3C-carborundum, interstitial Ru atom (Ru_i) | DFT-r2SCAN (remark: this charge state isn't settled) | r_min(Ru–C), charge state q = -1: 2.01 angstrom